DFT (r2SCAN) predicts that trigonal Al9 As2 Ge1 In2 Sb10 in P3m1 (intermediate pair configuration) (remark: doubtful: the moment doesn't fit the electron count, so bands are partly filled on this k-mesh) has a M_tot per cell of 1.333 Bohr magnetons and a largest atomic spin magnetic moment of 0.102 Bohr magnetons.

DFT-PBEsol predicts that lead at the nickel position in gamma′-trinickel aluminide (8.33% Pb doping) has a M_tot per cell of 0.000 Bohr magnetons and a largest atomic spin magnetic moment of 0.000 Bohr magnetons.

r2SCAN+D4 gives iodine at the tellurium position (3-fold site) in triclinic Bi1 O4 Te1 in P1 (1/8 substitution) (remark: doubtful) a M_tot per cell of 0.333 Bohr magnetons and a largest atomic spin magnetic moment of 0.052 Bohr magnetons.

r2SCAN+rVV10 predicts that a neutral tellurium vacancy (site 4 of 4) in orthorhombic Mo2 Re1 Te8 V1 in Imm2 (calculated in a cell of 24 atoms) (remark: doubtful: the moment doesn't fit the electron count, so bands are partly filled on this k-mesh) has a M_tot per cell of 1.5 Bohr magnetons and a largest atomic spin magnetic moment of 1.712 Bohr magnetons.